Computed values

- Al5 As1 Ga3 Sb7 [R3m, No. 160]: DFT (LDA) (remark: doubtful: it includes the strain energy of another functional's geometry) E$_{form}$ -0.17 eV/atom
- Nb$_{2}$Fe$_{2}$In intermetallic [P4/mbm, No. 127]: DFT (r2SCAN) E$_{form}$ 0.19 eV/atom
- Co2 Ge1 Ni2 Si1 [P4mm, No. 99]: TM (remark: doubtful) E$_{form}$ -0.33 eV/atom
- WMoRuNi [Pmm2]: hybrid DFT (HSE06) (remark: doubtful: it includes the strain energy of another functional's geometry) E$_{form}$ 0.14 eV/atom
- Nb3ReS6Se2 [Imm2]: r²SCAN+D3(BJ) (remark: doubtful: it includes the strain energy of another functional's geometry) E$_{form}$ -1.06 eV/atom
- SrMg$_{2}$Pd intermetallic [Cmcm, No. 63]: DFT-PBEsol E$_{form}$ -0.44 eV/atom
- H8TiP2F6 [P-3m1]: SevenNet-l3i5+D3(BJ) (machine-learned potential) E$_{form}$ -1.33 eV/atom
- In3NAsSb [Cm], Cm order with 67% unlike pairs: SevenNet-0 (machine-learned potential) E$_{form}$ 0.09 eV/atom
- iridium aluminum fluoride IrAlF$_{6}$ [R$\bar{3}$, No. 148]: DFT (r2SCAN) E$_{form}$ -2.67 eV/atom
- Cl3 Co1 I1 Mn1 [P1, No. 1]: DFT (LDA) (remark: not the ground state; doubtful: it includes the strain energy of another functional's geometry) E$_{form}$ -0.74 eV/atom
- Mn4Co2SnSi [P-4m2]: DFT (r2SCAN) (remark: doubtful: it includes the strain energy of another functional's geometry) E$_{form}$ 0.05 eV/atom
- lanthanum phosphide LaP$_{2}$ [Fm$\bar{3}$m, No. 225]: MACE-MPA-0 (machine-learned potential) E$_{form}$ -0.32 eV/atom
- potassium cadmium indium sulfide KCd$_{2}$InS$_{4}$ [I$\bar{4}$2m, No. 121]: hybrid DFT (HSE06) E$_{form}$ -0.83 eV/atom
- TaMoSSe3 [P3m1]: rev-vdW-DF2 E$_{form}$ -0.71 eV/atom
- palladium boride Pd$_{2}$B [I4/mcm, No. 140]: hybrid DFT (HSE06) E$_{form}$ -0.18 eV/atom
- chromium ruthenium zinc nitride CrRu$_{2}$ZnN [P4/mmm, No. 123]: hybrid DFT (HSE06) (remark: doubtful: it includes the strain energy of another functional's geometry) E$_{form}$ -0.13 eV/atom
- rubidium potassium barium antimonide RbKBa$_{2}$Sb$_{2}$ [P$\bar{6}$m2, No. 187]: SevenNet-l3i5 (machine-learned potential) E$_{form}$ -0.78 eV/atom
- zinc tin oxide ZnSnO$_{3}$ [R32, No. 155]: DFT-PBEsol E$_{form}$ -1.58 eV/atom
- cadmium lead telluride CdPbTe$_{2}$ [P4/mmm, No. 123]: RPA@r²SCAN (remark: doubtful: it includes the strain energy of another functional's geometry) E$_{form}$ -0.36 eV/atom
- La$_{4}$Au$_{3}$Zn intermetallic [Pmm2, No. 25]: vdW-DF2 E$_{form}$ -0.84 eV/atom
- Co7LiCu4 [Pmm2]: DFT (r2SCAN) (remark: doubtful: it includes the strain energy of another functional's geometry) E$_{form}$ 0.11 eV/atom
- actinium cadmium bismuth oxide AcCd$_{2}$BiO$_{6}$ [R3, No. 146]: MACE-MPA-0 (machine-learned potential) E$_{form}$ -1.74 eV/atom
- Al3 N2 P1 [Cmc2$_{1}$, No. 36]: DFT-PBEsol E$_{form}$ -1.08 eV/atom
- indium aluminum sulfide InAlS$_{3}$ [Pm$\bar{3}$m, No. 221]: DFT (LDA) (remark: doubtful: it includes the strain energy of another functional's geometry) E$_{form}$ -0.35 eV/atom